Simulation summary

HSE06+D3(BJ) predicts that a neutral H vacancy (V(H)) (site 1 of 3) in H3ILiN (#4) (24-atom supercell, referenced to the pure elements) (remark: doubtful: it includes the strain energy of another functional's geometry) has a formation enthalpy of 2.70 eV.

r2SCAN+rVV10+SOC gives a neutral Ta vacancy (next to 12 Pd) in Ta3Pd7Au2 (I4/mmm) (24-atom cell, from the pure elements) (remark: doubtful: it includes the strain energy of another functional's geometry) a formation enthalpy of 3.52 eV.

r2SCAN+rVV10 gives the neutral H interstitial (H(i)) in As2Cr2Sr (#139) (25-atom supercell, referenced to the pure elements) (remark: not the ground state; doubtful: it includes the strain energy of another functional's geometry) a formation enthalpy of 0.15 eV.

rSCAN predicts that a neutral Ti-on-Mo antisite in Ti3MoSi4 (Pm) (32-atom cell, from the pure elements) (remark: doubtful: it includes the strain energy of another functional's geometry) has a formation enthalpy of -1.19 eV.

DFT (LDA) predicts that a neutral Ga-on-In antisite (site 3 of 3) in In5Ga3As8 (P3m1) (32-atom cell, from the pure elements) (remark: doubtful: it includes the strain energy of another functional's geometry) has a formation enthalpy of -0.06 eV.

DFT-r2SCAN gives a neutral Co-on-Hf antisite defect (Co(Hf)) in CoHfSn (#190) (36-atom supercell, referenced to the pure elements) (remark: doubtful) a formation enthalpy of 2.53 eV.

rVV10 gives a neutral Sn-on-S antisite defect (Sn(S)) (next to 3 Pt) in PtS2Se8Sn4 (#156) (45-atom supercell, referenced to the pure elements) a formation enthalpy of 0.19 eV.

MACE-MPA-0 (machine-learned potential) predicts that a neutral In-on-Ru antisite defect (In(Ru)) in In2Ru (#123) (indium-rich, 24 atoms/cell) has a formation enthalpy of 1.43 eV.

DFT-r2SCAN predicts that a neutral In vacancy in Y3Pt2AgIn3 (P31m) (27-atom cell, from the pure elements) has a formation enthalpy of 1.23 eV.

DFT-HSE06 gives a neutral Mo-on-Os antisite defect (Mo(Os)) in AlLiMoOs (#216) (32-atom supercell, referenced to the pure elements) (remark: doubtful: it includes the strain energy of another functional's geometry) a formation enthalpy of 2.18 eV.

r2SCAN+D4 predicts that a neutral As vacancy (V(As)) (site 3 of 5) in As5BGa4 (#160) (70-atom supercell, referenced to the pure elements) (remark: doubtful: it includes the strain energy of another functional's geometry) has a formation enthalpy of 3.53 eV.

DFT-r2SCAN predicts that a neutral Ga vacancy (8-fold site) in Sr2MgPt4Ga3 (P-4m2) (40-atom cell, from the pure elements) has a formation enthalpy of 1.81 eV.

r2SCAN+D4 gives a neutral Ga vacancy (V(Ga)) (site 2 of 3) in Ga3In4Sb7 (#44) (28-atom supercell, referenced to the pure elements) (remark: doubtful: it includes the strain energy of another functional's geometry) a formation enthalpy of 2.53 eV.

DFT-r2SCAN predicts that a neutral Sn vacancy (next to 2 Ge and 2 Si) in Si5Ge3Sn2 (Imm2) (30-atom cell, from the pure elements) has a formation enthalpy of 2.59 eV.

MACE-MPA-0 (machine-learned potential) gives a neutral Zn-on-Cu antisite defect (Zn(Cu)) in CuHfZn (#187) (36-atom supercell, referenced to the pure elements) a formation enthalpy of -0.06 eV.

r2SCAN+SOC predicts that a neutral Y self-interstitial (Y(i)) in Au2InY2 (#127) (30-atom supercell, referenced to the pure elements) has a formation enthalpy of 1.51 eV.